formula	case	method	remark	result
sapphire (aluminum oxide)	vacancy–C complex (VO–CAl), total magnetic moment 1 μB for q = +2 and 0 μB for q = +1	DFT-r2SCAN	one charge is never the lowest (negative U); a lower electronic state was found; one vibration describes it poorly; such barriers missed their lab check, and real ones can be far lower	classical capture barrier from the configuration-coordinate curves (electron capture at charge +2) 2.10 eV; Marcus capture barrier (electron capture at charge +2) 0.71 eV; classical capture barrier from the configuration-coordinate curves (hole capture at charge +1) 0.02 eV; Marcus capture barrier (hole capture at charge +1) 0.07 eV
Ti(OiPr)4 adsorbed on fluorinated rutile SnO2(110), with 4.7 terminal F and 4.7 bridging F per nm²	molecular adsorption, coverage 0.58 nm⁻²	r²SCAN+rVV10	the gap nearly closes, so it's sensitive to the cell and method	nonlocal dispersion term of the adsorption energy -0.79 eV
the reactant complex of the gas-phase oxidative addition MoCp2 + N2H4 → Mo(NH2)2Cp2	triplet	ωB97X-D3(BJ)	-	entropy at 298 K and 1 bar relative to the separated reactants -126.5 J/(mol K); total Hirshfeld charge on the first reactant's atoms 0.04 e; net spin population on the first reactant's atoms 1.97
the reaction Ir(EtCp)(chd)* → Ir(cyclo[CH2CHCHCHCHCH])(EtCp)* + H* on Ir(111) precovered with 3.7 NH per nm²	1.61 nm² cell, chd: 1,3-cyclohexadiene	RPBE//rev-vdW-DF2	the layer has a lower arrangement that the search missed; the search may have missed a lower arrangement of the layer; any barrier to entering the layer is left out	energy of the transition state relative to the gas-phase reactant 1.54 eV
initially bare 4H-SiC(11-20), after adsorbing 29.8 F per nm²	1.07 nm² cell	r²SCAN+rVV10	a rebuilt layer, which a real surface needn't reach	mean Bader charge (added F bonded to 1 Si) -0.86 e; mean F-Si bond length (added F bonded to 1 Si) 1.575 Å
a-InZnO (In:Zn = 1:5)	Zn atom (bonded to 4 O; 3.75 Å from the defect) at interstitial H (charge -1; as a hydroxyl; nearest metals Zn at 2.3 Å, Zn at 2.5 Å, Zn at 2.5 Å, Zn at 2.5 Å and In at 2.8 Å)	DFT-r2SCAN	such values missed their lab check; a learned potential made the glass; it may ionize in a larger cell; metals trap two of the electrons, and in HSE06 such forms are almost never as stable as charge +1; includes a lasting rearrangement of the glass	quadrupole coupling C_Q of ⁶⁷Zn -12.1 MHz; field-gradient asymmetry η 0.39
a-InZnO (In:Zn = 2:1)	O atom (bonded to 3 In and 1 Zn; 3.40 Å from the defect) at interstitial H (charge -1; as a hydroxyl; nearest metals Zn at 2.3 Å, Zn at 2.4 Å, Zn at 2.7 Å, In at 2.7 Å and In at 3.0 Å)	HSE06 on r²SCAN geometries	such values missed their lab check; a learned potential made the glass; it may ionize in a larger cell; metals trap two of the electrons, and in HSE06 such forms are almost never as stable as charge +1	quadrupole coupling C_Q of ¹⁷O -1.63 MHz
amorphous In-Ga oxide (In:Ga = 1:2)	O atom (bonded to 2 In and 2 Ga; 3.09 Å from the defect) at interstitial H (charge -1; as H on metal; nearest metals Ga at 1.7 Å, Ga at 1.9 Å, In at 3.3 Å, Ga at 3.4 Å and Ga at 3.4 Å)	LAK on r²SCAN geometries	such values missed their lab check; a learned potential made the glass; usually not the lowest form at this charge	quadrupole coupling C_Q of ¹⁷O -3.47 MHz